Calculations on Ba$_{2}$SrLu$_{2}$O$_{5}$Te (space group I4/mmm, no. 139) with DFT-PBEsol yield an E$_{mix}$ (ref. Sr$_{3}$Lu$_{2}$O$_{5}$Te and Ba$_{3}$Lu$_{2}$O$_{5}$Te, both P4/mmm) of -16.29 meV/atom.